Computed values

At the RPBE//rev-vdW-DF2 level, the reaction Ni(CO)4* → Ni(CO)3* + CO* on Al/Ni-terminated NiAl(110) precovered with 4.3 C2H5 per nm² (A = 0.94 nm²) (remark: the layer rearranges into a higher form than its reference, and a lower one may exist; it binds differently on the clean surface) shows a transition-state destabilization relative to the clean surface, both energies referenced to the gas (positive = less stable) of 2.08 eV.
At the optB88-vdW//rev-vdW-DF2 level, the reaction Ru(EtCp)(dmpd)* + H* → Ru(dmpd)* + EtCpH* on Ru(0001) precovered with 10.1 H per nm² (1.59 nm² cell, EtCpH: 1-ethylcyclopentadiene, dmpd: 2,4-dimethylpentadienyl) (remark: the same calculation in rev-vdW-DF2 missed its lab check on clean surfaces' barriers; the search may have missed a lower arrangement of the layer; the clean surface's value is doubtful; only an estimate, as no saddle converged; the clean surface's cell may differ in width; it binds differently on the clean surface) shows a transition-state destabilization relative to the clean surface, both energies referenced to the gas (positive = less stable) of 0.89 eV.
According to optB88-vdW//rev-vdW-DF2, the reaction MoO2Cl2* → MoOCl2* + O* on Si-terminated tetragonal MoSi2(112) precovered with 16.9 Si per nm² (1.24 nm² cell) (remark: the same calculation in rev-vdW-DF2 missed its lab check on clean surfaces' barriers; the layer has a lower arrangement that the search missed; the saddle has no imaginary mode on a rigid slab; the surface itself rearranges; counts from the reactant's rearranged layer; the top may be too high, as its layer is in a higher form than the reactant's; the clean surface was searched harder than the layer; the saddle is mainly another motion than the bond's breaking; further bonds break past the saddle) has a transition-state destabilization relative to the clean surface, both energies referenced to the gas (positive = less stable) of 0.32 eV.
According to optB88-vdW//rev-vdW-DF2, the reaction O2* → 2 O* on Ir(111) precovered with 1.2 (EtCp) per nm² (1.61 nm² cell) (remark: the same calculation in rev-vdW-DF2 missed its lab check on clean surfaces' barriers; the clean surface's cell may differ in width) has a transition-state destabilization relative to the clean surface, both energies referenced to the gas (positive = less stable) of -0.02 eV.
According to rev-vdW-DF2, the reaction MoCp(CO)2(NO)* → Mo(CO)2(NO)* + (Cp)* on Mo(321) precovered with 1.8 (Cp) per nm² (A = 1.67 nm²) (remark: this method missed its lab check on clean surfaces' barriers; the barrier may be far too high, as the path may not begin at the reactant's lowest pose; the clean surface's value is doubtful) has a transition-state destabilization relative to the clean surface, both energies referenced to the gas (positive = less stable) of 0.88 eV.
According to optB88-vdW//rev-vdW-DF2, the reaction Cu(acac)2* → Cu(CH3C(O)CHC(CH2)O)(acac)* + H* on Al-terminated θ-CuAl2(001) precovered with 15.9 Al per nm² (1.83 nm² cell, acac: acetylacetonate) (remark: the same calculation in rev-vdW-DF2 missed its lab check on clean surfaces' barriers; the clean surface was searched harder than the layer) has a transition-state destabilization relative to the clean surface, both energies referenced to the gas (positive = less stable) of 0.56 eV.
According to rev-vdW-DF2, the reaction Rh(acac)(cod)* → Rh(cyclo[CH2CH2CHCHCH2CHCHCH])(acac)* + H* on Rh(111) precovered with 2.5 CH3 per nm² (1.57 nm² cell, acac: acetylacetonate, cod: 1,5-cyclooctadiene) (remark: this method missed its lab check on clean surfaces' barriers; the search may have missed a lower arrangement of the layer) has a transition-state destabilization relative to the clean surface, both energies referenced to the gas (positive = less stable) of 0.32 eV.